Simulation summary

| Compound | Symmetry | Case | Method | Remark | Result |
|---|---|---|---|---|---|
| rhombohedral Sb2Te3 | R-3m | sheet, 1 layer | r²SCAN+D3(BJ) | - | mean NN distance 3.025 Å; geometric thickness (center to center of the outermost atoms) 7.376 Å; a 4.261 Å |
| trigonal BeZn2SSe2 (11-20) | #156 | 9.5 Å film | r²SCAN | - | mean NN distance 2.253 Å; distance between the top and bottom atomic planes of the slab 8.355 Å; shortest interatomic contact 2.070 Å |
| cubic CoCuAl (110) | #216 | 7.9 Å film | GGA-PBE | doubtful: the cells may differ in a second way, such as a distortion that only some of them made, so their differences needn't come from the stated change | mean NN distance 2.359 Å; distance between the top and bottom atomic planes of the slab 6.144 Å; shortest interatomic contact 2.285 Å |
| alpha-quartz GeO2 (0001) | #154 | 5.6 Å film | LDA | - | mean NN distance 1.694 Å; distance between the top and bottom atomic planes of the slab 4.500 Å; shortest interatomic contact 1.629 Å |
| orthorhombic Ga3AsBi2 (010) | #44 | 6.5 Å film | GGA-PBEsol | - | mean NN distance 2.580 Å; distance between the top and bottom atomic planes of the slab 4.882 Å; shortest interatomic contact 2.486 Å |
| tetragonal YOF (100) | #129 | 7.6 Å film | r²SCAN | - | mean NN distance 2.191 Å; distance between the top and bottom atomic planes of the slab 5.942 Å; shortest interatomic contact 2.129 Å |
| cubic CsKS (110) | #216 | 10.9 Å film | GGA-PBEsol | - | mean NN distance 3.189 Å; distance between the top and bottom atomic planes of the slab 8.985 Å; shortest interatomic contact 3.051 Å |
| PtS2 | Pnnm | (001) surface, 3.7 Å film | GGA-PBEsol | - | mean NN distance 2.141 Å; distance between the top and bottom atomic planes of the slab 1.546 Å; shortest interatomic contact 2.109 Å |
| rock-salt BaSe | Fm-3m | (001) surface, 6.6 Å film | GGA-PBEsol | - | mean NN distance 3.172 Å; distance between the top and bottom atomic planes of the slab 3.193 Å; shortest interatomic contact 3.172 Å |
| LaAgOS | P4/nmm | (100) surface, 8.1 Å film | GGA-PBEsol | - | mean NN distance 2.379 Å; distance between the top and bottom atomic planes of the slab 6.061 Å; shortest interatomic contact 2.220 Å |
| monoclinic TaSnSe4 | #10 | ultrathin sheet, 2 layers | PBE+D3(BJ) | - | mean NN distance 2.611 Å; geometric thickness (center to center of the outermost atoms) 9.121 Å; mean interlayer distance 5.952 Å |
| rhombohedral SnSb2Se2Te2 | #160 | ultrathin sheet, 1 layer | rVV10 | - | mean NN distance 2.975 Å; geometric thickness (center to center of the outermost atoms) 11.28 Å; a 4.248 Å |
| cubic SrTe2 (001) | #205 | 7.9 Å film | GGA-PBE | - | mean NN distance 2.956 Å; distance between the top and bottom atomic planes of the slab 5.790 Å; shortest interatomic contact 2.790 Å |
| Cu2Al3 | Immm | (001) surface, 6.9 Å film | GGA-PBEsol | - | mean NN distance 2.635 Å; distance between the top and bottom atomic planes of the slab 5.459 Å; shortest interatomic contact 2.626 Å |
| Ni2GeSi | - | slab model of the (100) surface, about 9 Å thick, with Ti for the outermost Ge | GGA-PBEsol | - | mean NN distance 2.335 Å; geometric thickness (center to center of the outermost atoms) 7.857 Å; d_NN between a substituted site and the rest of the film 2.476 Å |
| monoclinic SnGe2SeTe2 (010) | #8 | 4.2 Å film | GGA-PBE | - | mean NN distance 2.738 Å; distance between the top and bottom atomic planes of the slab 2.207 Å; shortest interatomic contact 2.619 Å |
| tetragonal NbTaC2 (110) | #123 | 4.5 Å film | GGA-PBE | - | mean NN distance 2.146 Å; distance between the top and bottom atomic planes of the slab 2.282 Å; shortest interatomic contact 2.132 Å |
| hexagonal PtSTe | #186 | ultrathin sheet, 3 layers | PBE+D3(BJ) | - | mean NN distance 2.553 Å; geometric thickness (center to center of the outermost atoms) 13.93 Å; mean interlayer distance 5.449 Å |
| trigonal Ga2PSb (11-20) | #156 | 6.1 Å film | GGA-PBEsol | - | mean NN distance 2.409 Å; distance between the top and bottom atomic planes of the slab 4.850 Å; shortest interatomic contact 2.309 Å |
| rhombohedral ZnPtAs2 (11-20) | #160 | 6.0 Å film | GGA-PBEsol | - | mean NN distance 2.413 Å; distance between the top and bottom atomic planes of the slab 4.899 Å; shortest interatomic contact 2.379 Å |
| orthorhombic TaTiSi2 (010) | #26 | 10.0 Å film | GGA-PBEsol | - | mean NN distance 2.460 Å; distance between the top and bottom atomic planes of the slab 9.114 Å; shortest interatomic contact 2.366 Å |
| rhombohedral CoCuSi4 (11-20) | #166 | 5.8 Å film | GGA-PBEsol | - | mean NN distance 2.324 Å; distance between the top and bottom atomic planes of the slab 4.028 Å; shortest interatomic contact 2.261 Å |
| orthorhombic AlNbO4 (010) | #65 | 12.9 Å film | LDA | - | mean NN distance 1.892 Å; distance between the top and bottom atomic planes of the slab 12.35 Å; shortest interatomic contact 1.821 Å |
| monoclinic CoPdSi2 (100) | #4 | 13.9 Å film | GGA-PBE | - | mean NN distance 2.384 Å; distance between the top and bottom atomic planes of the slab 12.38 Å; shortest interatomic contact 2.301 Å |
| TiO2(B) | C2/m | (001) surface, 12.5 Å film | GGA-PBEsol | - | mean NN distance 1.852 Å; distance between the top and bottom atomic planes of the slab 10.88 Å; shortest interatomic contact 1.778 Å |
| ZnBi | Pbca | (010) surface, 7.9 Å film | GGA-PBEsol | - | mean NN distance 2.704 Å; distance between the top and bottom atomic planes of the slab 5.690 Å; shortest interatomic contact 2.629 Å |
| orthorhombic Fe3NiSi2 (010) | #38 | 3.9 Å film | GGA-PBEsol | - | mean NN distance 2.322 Å; distance between the top and bottom atomic planes of the slab 2.373 Å; shortest interatomic contact 2.297 Å |
| orthorhombic LaNiGa2 (100) | #65 | 10.7 Å film | GGA-PBE | - | mean NN distance 2.614 Å; distance between the top and bottom atomic planes of the slab 8.757 Å; shortest interatomic contact 2.379 Å |
| monoclinic WMoSi4 (100) | #12 | 3.9 Å film | GGA-PBEsol | - | mean NN distance 2.490 Å; distance between the top and bottom atomic planes of the slab 2.450 Å; shortest interatomic contact 2.450 Å |
| Sb | - | slab model of the (10-11) surface, about 11 Å thick, with Bi for the outermost Sb | GGA-PBE | - | mean NN distance 3.005 Å; geometric thickness (center to center of the outermost atoms) 9.081 Å |
| CsCl | - | (110) film, about 8 Å thick, with Rb for the outermost Cs | LDA | - | mean NN distance 3.332 Å; geometric thickness (center to center of the outermost atoms) 5.473 Å; d_NN between a substituted site and the rest of the film 3.285 Å |
| trigonal PdTeSe (11-20) | #156 | 7.8 Å film | r²SCAN | - | mean NN distance 2.578 Å; distance between the top and bottom atomic planes of the slab 6.362 Å; shortest interatomic contact 2.544 Å |